Calculated properties

Calculations on LiGa2 [No. 191] with GGA-PBEsol yield a heat of formation of -0.23 eV atom⁻¹. Calculations on GePb2 [No. 119] with GGA-PBEsol yield a heat of formation of 0.31 eV atom⁻¹. With GGA-PBEsol, we obtain for TiOSe [No. 216] a heat of formation of -1.13 eV atom⁻¹. Calculations on SrRuO3 [Cmcm] with SevenNet-l3i5 (machine-learned potential) yield a heat of formation of -1.74 eV atom⁻¹. With BLYP, we obtain for Ba2SiGeF12 [C2/m] a heat of formation of -3.34 eV atom⁻¹. With GGA-PBE, we obtain for CsInClBr [P4mm] (remark: doubtful: it includes the strain energy of another functional's geometry) a heat of formation of -1.35 eV atom⁻¹. With GGA-PBE, we obtain for Tl2LiInCl6 [No. 164] a heat of formation of -1.26 eV atom⁻¹. Calculations on ordered In0.25Ga0.75As [No. 8] (Cm site ordering, fraction of unlike pairs = 46%) with GGA-PBEsol yield a heat of formation of -0.26 eV atom⁻¹. Calculations on ordered GaSb0.25As0.75 [No. 215] with PET-OMat-S+D3(BJ) (machine-learned potential) yield a heat of formation of -0.22 eV atom⁻¹. Experimentally, YAlO3 (perovskite, Pnma) has a formation enthalpy of -3.7589 eV/atom (298 K). With SevenNet-l3i5 (machine-learned potential), we obtain for cubic perovskite yttrium monoaluminate a heat of formation of -3.19 eV atom⁻¹. Calculations on YScSi2O7 [C2/m] with GGA-PBE yield a heat of formation of -3.21 eV atom⁻¹. With DFT-LDA, we obtain for AlB5P6 [No. 38] a heat of formation of 0.14 eV atom⁻¹. Calculations on RuCoAl2 [No. 225] with GGA-PBE yield a heat of formation of -0.63 eV atom⁻¹. Calculations on Ni2Si5 [No. 123] with MACE-MPA-0 (machine-learned potential) yield a heat of formation of -0.13 eV atom⁻¹. With GGA-PBEsol, we obtain for Sn3Ge3Si2 [Pmm2] a heat of formation of 0.10 eV atom⁻¹. Calculations on Hf3Co4Ni2Si6 [No. 22] with GGA-PBE (remark: doubtful: it includes the strain energy of another functional's geometry) yield a heat of formation of -0.70 eV atom⁻¹. Calculations on Sr2PbNbO6 [No. 123] with GGA-PBEsol yield a heat of formation of -2.36 eV atom⁻¹. With GGA-PBEsol, we obtain for ScY2AlO6 [No. 8] (remark: doubtful: it includes the strain energy of another functional's geometry) a heat of formation of -3.33 eV atom⁻¹. With revTPSS, we obtain for Cd5MnSe2Te4 [No. 8] (remark: doubtful: it includes the strain energy of another functional's geometry) a heat of formation of -0.38 eV atom⁻¹. Calculations on an atomically thin sheet of WMoS2Te2 with PET-OMat-S (machine-learned potential) yield a heat of formation of -0.46 eV atom⁻¹. Calculations on ordered Ga0.8Al0.2P [No. 82] with PW91 (remark: doubtful: it includes the strain energy of another functional's geometry) yield a heat of formation of -0.46 eV atom⁻¹. With GGA-PBEsol, we obtain for RuNi3Ge2Si2 [No. 6] (remark: doubtful: it includes the strain energy of another functional's geometry) a heat of formation of -0.45 eV atom⁻¹. When NbC (Fm-3m) is measured, the formation enthalpy is -134.9 kJ/mol (298 K). With DFT-LDA, we obtain for rock salt columbium carbide (remark: doubtful: the pseudopotential, basis or grid may have caused an error) a heat of formation of -0.54 eV atom⁻¹. Calculations on ordered Si0.5Ge0.25Sn0.25 [No. 156] with GGA-PBE yield a heat of formation of 0.16 eV atom⁻¹.